{"formula": "chlorinated α-Al2O3(0001), with 5.1 terminal Cl and 5.1 bridging OH per nm²", "case": "band of the antisymmetric Al-O stretch of OH bonded to three Al (mixed with the skeletal bend at OH bonded to three Al; motion of the slab's own bonds; 7 modes per cell), computational cell 1.4 nm² in area", "xc": "rev-vdW-DF2", "remark": "not checked against measurements", "infrared intensity (per cell, field normal to the surface) [km/mol]": 53}
{"formula": "dimerized Si(100)-(2×1), θ(H) = 1 ML, one H on every dimer atom", "case": "reaction Si-H* + Hf(NEtMe)4 → Si-Hf(NEtMe)3* + HNEtMe (ligand exchange on a hydrogen-ended surface), slab model with a 1.18 nm² lateral cell", "xc": "RPBE//r2SCAN+rVV10", "remark": "not checked against measurements", "adsorption energy before reaction (negative if bound) [eV]": 0.67, "reaction energy (from the separated reactants to the separated products) [eV]": 0.66, "reaction energy (from the separated reactants to the separated products, at the best site found) [eV]": 0.54, "reaction energy (from the separated reactants to the adsorbed products, before desorption) [eV]": 1.62, "desorption energy of the gaseous product [eV]": -0.95}
{"formula": "Ti3AlC(001)/m-HfO2(001)/Ti3AlC(001) stack", "case": "Ti atom (bonded to 1 O at 2.32 Å, 3 Al at 2.73 to 3.07 Å and 4 Ti at 2.89 to 3.00 Å; 2.3 Å from the defect's centre; 0.3 Å outside the electrode's outer plane) at a C vacancy (2.0 Å into the electrode from the electrode's outer plane) in a stack", "xc": "LAK ΔSCF on r2SCAN geometries", "remark": "atoms' shifts narrowly missed their lab check; one small model of the interface; the stack's own moments are left out", "core-level Ti 2p3/2 binding energy (from the Fermi level, calibrated to one measured line) [eV]": 454.34, "core-level Ti 2p binding-energy shift (relative to the mean line inside the electrode without the defect) [eV]": 0.23}
{"formula": "N dangling bond bonded to two Si, close to the interface of Si3N4 on (001) Si", "case": "0.0 Å into the Si from interface 2, total charge +1, reaction: among the atoms of N-H + H in a bond of the channel, a step that breaks Si-H and Si-H and forms Si-Si and N-H", "xc": "r2SCAN + harmonic transition-state theory", "remark": "one path at one site in one model; a more direct path may be much lower; only H's modes are counted; no tunnelling; the same calculation in HSE06 missed its lab check", "kinetic isotope effect on the reverse rate, hydrogen over deuterium (at 125 °C)": 5.1, "kinetic isotope effect on the reverse rate, hydrogen over deuterium (at 400 °C)": 2.7}
{"formula": "gaseous SnMeI2", "case": "name: diiodo(methyl)tin", "xc": "CCSD(T)//ωB97X-D3(BJ)", "remark": "not checked against measurements", "vertical ionization energy [eV]": 7.88, "adiabatic ionization energy [eV]": 7.23, "adiabatic electron affinity [eV]": 3.26}
{"formula": "GaAs(110) fully covered with Ga–OH and As–H groups (one adsorbate per top-layer Ga or As)", "case": "band of the bend of AsH bonded to three Ga (12 modes per cell), computational cell 1.4 nm² in area", "xc": "r2SCAN+rVV10", "harmonic wavenumber (intensity-weighted mean) [cm-1]": 542, "harmonic wavenumber with D in place of H [cm-1]": 391}
{"formula": "RuAl(110) with 6.0 Cl per nm² on its terrace", "case": "etch step *AlCl + *Cl → AlCl2(g) (the Al is an adatom, and takes Cl from the terrace), periodic surface cell, 1.00 nm² in area", "xc": "transition-state theory on rev-vdW-DF2//r2SCAN+rVV10", "remark": "not checked against measurements; its electronic state is in doubt; r2SCAN+rVV10's magnetism here may be an artefact; the products lie above the transition state", "log10 of the rate constant of crossing the barrier in s⁻¹ (25 °C)": 9.3, "log10 of the rate constant of crossing the barrier in s⁻¹ (250 °C)": 10.9, "log10 of the rate constant of crossing the barrier in s⁻¹ (600 °C)": 11.7}
{"formula": "perovskite SrTiO3 with 1 Y for Ti and 1 interstitial H in 8 formula units", "case": "lowest arrangement found, stress-free, space group P1, pseudocubic axes a ≤ b ≤ c", "xc": "r2SCAN+rVV10", "remark": "not checked against measurements; omits the quantum motion that keeps real SrTiO3 non-polar; includes local shifts around the defects", "mean polar displacement of Ti along a [Å]": 0.061, "mean polar displacement of Ti along b [Å]": 0.034, "mean polar displacement of Ti along c [Å]": 0.141}